{"compound": "WV2ReS8", "space_group": "Pmm2", "method": "r2SCAN+D3(BJ)", "formation enthalpy [eV/atom]": -0.99}
{"compound": "PdPt5", "space_group": "P-6m2", "method": "r2SCAN", "remark": "doubtful: it includes the strain energy of another functional's geometry", "formation enthalpy [eV/atom]": 0.05}
{"compound": "ZrSiC2", "space_group": "P6_3mc", "method": "PET-OMat-S (machine-learned potential)", "formation enthalpy [eV/atom]": -0.01}
{"compound": "BiP4TaO10", "space_group": "Pc", "method": "MACE-MPA-0 (machine-learned potential)", "formation enthalpy [eV/atom]": -1.88}